DFT results

Within HSE06 hybrid DFT, ZnCrO4 (I-4) is found to have a computed band gap of 3.90 eV. Within DD-RSH-CAM with spin-orbit coupling, SnF3 (R-3) is found to have a computed band gap of 6.65 eV. NaNbTe2 (P63/mmc) was studied in r2SCAN+rVV10, where its computed band gap equals 0.62 eV. Within HSE06 hybrid DFT, Mg27Te16Se7S4 (R3m) is found to have a computed band gap of 3.03 eV.